Computed values

rhombohedral MnBi2Te4 (R-3m) by r2SCAN+rVV10 -> exfoliation energy 18.9 meV/Å², exfoliation energy without the dispersion term 4.19 meV/Å²